Simulation summary

Within r²SCAN, a Rh dopant on a Hf site (Rh_Hf) in baddeleyite-type HfO₂ (in its lowest form at each charge) (remark: the spin is unsure; the supercell may bias an open shell's anisotropy; not checked against measurements) is found to have a lowest eigenvalue of the elastic dipole tensor in charge state +1, with the Fermi level at the VBM (positive for lattice expansion) of -10.9 eV, a P2 (principal elastic dipole components ordered P1 ≤ P2 ≤ P3, positive = expansive), q = +1, EF = E_VBM of -3.1 eV and a maximum eigenvalue of the elastic dipole tensor Pij for q = +1 and EF = E_VBM (positive = expansive) of 0.5 eV. Within PBEsol ΔSCF on r2SCAN+rVV10 geometries, a C atom (in C3NiO3; bonded to O and Ni, and to Ru of the surface; one of 2 alike) of the adsorbed product of the step Ni(CO)4 → Ni(CO)3* + CO* on pristine ruthenium (0001) substrate (coverage 0.99 per nm²) (remark: its lab check passed, but had no case like this; the product may have lower forms) is found to have a C 1s core-level binding energy relative to EF (calibrated against one experimental peak) of 285.71 eV. Within transition-state theory on ωB97M-V//r2SCAN+rVV10, the reaction O-H* + MgCp2 → O-Mg(C5H5)* + CpH (first ligand exchange) on hydroxylated MgO(111) with 13.1 bridging OH per nm² (0.91 nm² cell) (remark: r2SCAN+rVV10 missed its lab check on barriers; a higher saddle may lie on the way; crowded by its periodic images) is found to have a log10(k/s⁻¹) from the adsorbed state at 100 °C of 0.0, a log10(k/s⁻¹) from the adsorbed state at 200 °C of 2.8, a log10(k/s⁻¹) from the adsorbed state at 300 °C of 4.5 and a log10(k/s⁻¹) from the adsorbed state at 400 °C of 5.8. Within rev-vdW-DF2, an ordered monolayer of the phosphonic acid C10H6F17O3P (R-PO(OH)2 → RPO3H* + H*, R = 1H,1H,2H,2H-perfluorodecyl, H* on a surface anion) on bare α-Al₂O₃(0001) slab (remark: this kind of calculation missed its lab check; at one density or more, protons moved, so the layer isn't quite the equation's product; at one density or more, includes a rearrangement of the surface) is found to have an energetically most favorable coverage on a per-molecule basis (out of 2.04, 2.56 and 3.41) of 2.56 molecules/nm². Within HSE06 on r2SCAN geometries, an In atom (neighbours O at 2.15, 2.25, 2.31, 2.38 and 2.43 Å; H at 1.85 Å; nearest metal Zn at 2.90 Å; 1.74 Å from the defect) at an O vacancy holding one H (charge -1; as H on metal; the missing O was bonded to 3 In and 1 Zn; nearest metals In at 1.7 Å, Zn at 2.1 Å, In at 2.5 Å, In at 2.6 Å and In at 3.4 Å) in amorphous In-Ga-Zn-O (In:Ga:Zn = 5:1:3) (remark: such values missed their lab check, which had only other elements; a learned potential made the glass; it may ionize in a larger cell; metals trap two of the electrons, and in HSE06 such forms are almost never as stable as charge +1) is found to have a C_Q (e²qQ/h) of ¹¹⁵In of 283 MHz and an electric-field-gradient (EFG) asymmetry η of 0.46. Within PBEsol on HSE06 geometries, the model's 2 P atoms bonded to three In in the InP in a stack of overlayer of HfO₂ on (001)-oriented InP terminated by indium atoms (remark: atoms' shifts narrowly missed their lab check; one small model of the interface) is found to have a mean initial-state P 2p BE shift vs. the mean line inside the InP of -0.24 eV, a lower end of the range of initial-state P 2p binding energy shifts from the average line inside the InP of -0.39 eV and a maximum initial-state P 2p binding energy with the mean line inside the InP taken as zero of -0.09 eV. Within r2SCAN+rVV10, AlHMe2 adsorbed on bare Rh(111) (coverage 1.01 per nm², reacted: split into AlC2H6 (on Rh) and H (on Rh), 1 Al-H bond opened) (remark: this method missed its lab check; counts from the monomer, though the vapour can be largely dimers; other products may be lower) is found to have a reactive adsorption energy E_ads vs. gas-phase adsorbate (more negative = stronger binding) of -3.51 eV. A Co dopant on a Ga site (Co_Ga) in α-GaN (charge 0, spin 2, about Cs symmetry, nucleus: Co with 4 N at 1.94 to 1.96 Å, part of the defect and with the most spin) was studied in DD-PBE0 on HSE06 geometries (remark: not checked against measurements), where its e²Qq/h (⁵⁹Co) equals 203 MHz. Within r²SCAN, an In atom (bonded to 6 O; 3.85 Å from the defect) at an O vacancy holding one H (charge -1; as H on metal; the missing O was bonded to 3 In and 1 Ga; nearest metals In at 1.7 Å, Ga at 2.2 Å, In at 2.2 Å, Ga at 2.5 Å and Ga at 3.5 Å) in amorphous In-Ga oxide (In:Ga = 2:1) (remark: such values missed their lab check, which had only other elements; a learned potential made the glass; metals trap two of the electrons, and in HSE06 such forms are almost never as stable as charge +1) is found to have a C_Q (e²qQ/h) of ¹¹⁵In of 120 MHz and an electric-field-gradient (EFG) asymmetry η of 0.29. Within r2SCAN+rVV10, GaN (wurtzite), B content 8.33% of cation sites ((0001) film at +1% biaxial strain, one quasi-random Ga44B4N48 cell, uniform polarization reversal through the layered hexagonal structure) is found to have a volume per cation at the transition state of 21.94 Å³, a c/a ratio at the transition state of 1.611 and a theoretical band gap (at the transition state) of 2.56 eV. An O atom (bonded to 1 In and 2 Ga at 1.82 to 2.15 Å) in amorphous In-Ga-Zn-O (In:Ga:Zn = 1:3:2) (defect-free, quenched sample 7) was studied in r2SCAN with semicore states (remark: such values missed their lab check; a learned potential made the glass), where its oxygen-17 quadrupolar coupling C_Q equals 5.66 MHz. Ruddlesden-Popper Ca4Zr3O10 (stress-free, space group P21/c) was studied in r2SCAN+rVV10 (remark: not checked against measurements; the Ruddlesden-Popper cell can't hold tilts that may lower it), where its effective CN of Zr atoms equals 6, its largest zirconium shift from the ideal position equals 0.16 angstrom and its largest oxygen shift from the ideal position equals 0.69 angstrom. An O atom (neighbours Zn at 1.89 Å (which has 4 O), Zn at 1.90 Å (4 O), In at 2.06 Å (5 O); 2.43 Å from the defect) at interstitial H (charge 0; as H on metal; nearest metals Zn at 1.8 Å, In at 2.1 Å, In at 2.7 Å, Ga at 3.2 Å and In at 3.5 Å) in amorphous InGaZnO₄ cooled from the melt at 270 K/ps was studied in HSE06 on r2SCAN geometries (remark: a learned potential made the glass; the structure isn't a minimum in HSE06; this form is never the stable one in HSE06), where its ¹⁷O isotropic hfcc equals -26.8 MHz, its ¹⁷O HFC tensor principal value of least magnitude equals -2.8 MHz, its ¹⁷O hyperfine principal value (intermediate in magnitude) equals -3.0 MHz and its principal ¹⁷O HFCC (largest in magnitude) equals -74.5 MHz. Within r2SCAN+rVV10, polar Pca2₁ ZrO₂ containing Ca on 3.12% of cation sites together with compensating O-site vacancies on 1.56% of O sites ((001) film at 0% biaxial strain, one quasi-random Zr31CaO63 cell, uniform polarization reversal with the polar and spacer layers swapping roles) (remark: not checked against measurements) is found to have a polarisation switching barrier of 41.9 meV per formula unit, an energy offset of the reversed-polarization state from the starting state, without dopant migration of 18.2 meV per formula unit and a spontaneous polarization Ps (half the switched charge along c) of 49.1 μC/cm2. the gas-phase reaction Al(CH2CHCH2)(N(CH3)2)2 → Al(CH2CHCH)(N(CH3)2) + HN(CH3)2 was studied in transition-state theory on CCSD(T)//PBE0-D3(BJ) with Lindemann falloff (remark: the same calculation in ωB97M-V missed its lab check on main-group rates; the saddle lies below the separated products), where its log10 k(T, p) in s⁻¹ for T = 300 °C, p = 100 Pa, bath gas N₂ equals -1.9. the surface reaction TiCl₃* → TiCl₂* + Cl* on the Al-terminated γ-TiAl(110) surface was studied in rev-vdW-DF2, where its dTS(Ti-Cl), breaking bond equals 3.30 angstrom, its abs(ν_imag) at the TS, rigid slab equals 69 cm-1, its q_ads(TS), net Bader charge equals -1.33 e and its ΔZPE‡ (forward) equals -0.01 eV. Within CCSD(T)//ωB97X-D3(BJ), the gas-phase dissociation InMe(NH3) → In(NH3) + CH3 (remark: not checked against measurements) is found to have a D_0 of 2.27 eV. Within PBE0-D3(BJ)//ωB97X-D3(BJ), the protonolysis reaction ScCl₃(g) + HI(g) → ScCl₂I(g) + HCl(g) (remark: the same calculation in ωB97M-V missed its lab check on transition metals' reaction enthalpies) is found to have an enthalpy change of the reaction at 298 K of 8.5 kJ mol⁻¹. Within harmonic transition-state theory on optB88-vdW//rev-vdW-DF2, the reaction Al(C2H5)2I* → Al(C2H5)2* + I* on Al-terminated Al3Ta(110) (remark: the same calculation in rev-vdW-DF2 missed its lab check on barriers) is found to have a base-10 logarithm of the forward reaction rate constant in s⁻¹ at 200 °C of 9.2, a base-10 logarithm of the forward reaction rate constant in s⁻¹ at 300 °C of 9.7, a base-10 logarithm of the forward reaction rate constant in s⁻¹ at 400 °C of 10.1, a log₁₀(k_−1/s⁻¹), reverse step, per site with θ = 1 for each reacting adsorbate, T = 300 °C of 11.1 and a log10 of the reactive uptake coefficient per gas-surface collision at T = 300 °C of 0.0. Within GGA-PBEsol, the (0001) twin boundary of WC-structured TaN (remark: not checked against measurements; may not be converged) is found to have a work of separation of 8.04 J/m^2. Within r2SCAN-D4//ωB97X-D3(BJ), the gas-phase DEA reaction e⁻ + ReH → Re + H⁻ (remark: not checked against measurements) is found to have a thermochemical onset at 0 K of 1.65 eV. Within HSE06 on r2SCAN+rVV10 geometries, polar Pca2₁ HfO₂ containing Al on 6.25% of cation sites together with compensating O-site vacancies on 1.56% of O sites (stress-free, one quasi-random Hf30Al2O63 cell, lowest unconstrained path found for polarization reversal in 32 formula units) (remark: the saddle is unconfirmed) is found to have a theoretical band gap (at the transition state) of 5.50 eV. A substitutional Mn dopant (Mn_Si) in c-Si (in its lowest form at each charge) was studied in DD-r2SCAN, where its lowest eigenvalue of the elastic dipole tensor in charge state -1, with the Fermi level at the VBM (positive for lattice expansion) equals -1.8 eV, its P2 (principal elastic dipole components ordered P1 ≤ P2 ≤ P3, positive = expansive), q = -1, EF = E_VBM equals 5.3 eV and its maximum eigenvalue of the elastic dipole tensor Pij for q = -1 and EF = E_VBM (positive = expansive) equals 5.3 eV. An O atom (bonded to 1 In, 1 Ga and 1 Zn at 1.82 to 2.06 Å) in amorphous In-Ga-Zn-O (In:Ga:Zn = 2:1:1) (defect-free, quenched sample 7) was studied in r2SCAN with semicore states (remark: such values missed their lab check; a learned potential made the glass), where its oxygen-17 quadrupolar coupling C_Q equals 5.22 MHz.